| crystal | system | method | remark | Ta-S distance (center to ligand) [Å] | smallest S-Ta-S angle [degrees] | largest S-Ta-S angle [degrees] |
|---|---|---|---|---|---|---|
| gaseous Ta(SH)3 | name: tris(sulfanyl)tantalum | ωB97X-D3(BJ) | a ground state's spin is unsure; the neutral has a lower form | 2.289 | 119 | 121 |